triclinic Ga8As3Sb5 in P1, P dopant on a Sb site (site 5 of 5), 1-in-10 replacement
functional: DFT-r2SCAN
unit cell dimension a: 4.188 Å
unit-cell parameter b: 7.254 Å
unit-cell edge length c: 13.87 Å
average bond length at the dopant site (4 nearest neighbors): 2.419 Å
change in average atomic volume: -2.286 %

monoclinic Pb7S2Se2Te3 in C2/m, neutral missing Te atom (site 2 of 2), 42-atom cell, μi = μi(pure element)
functional: DFT-HSE06
remark: doubtful: it includes the strain energy of another functional's geometry
defect formation energy: 2.3 eV